At the GGA-PBEsol level, Rh_Al (4-fold site) in brownmillerite C2A (1 in 8) shows a total magnetic moment per cell of 2 μ_B and a largest atomic spin magnetic moment of 1.011 μ_B. At the vdW-DF2 level, a (112̄0) slab of YSeF (yttrium selenide fluoride) (P6₃/mmc, #194) (9.9 Å film) (remark: doubtful: it includes the strain energy of another functional's geometry) shows a surface formation energy of 0.73 J m⁻². According to PET-OMat-S (machine-learned potential), neutral Hᵢ in NaGeP (P6₃mc, #186) (24-atom cell, from the pure elements) has a defect formation energy of 0.38 eV. At the rVV10 level, a sheet of Ca2HgI4 (R-3m) (2 layers) shows a calculated E_gap of 3.05 eV.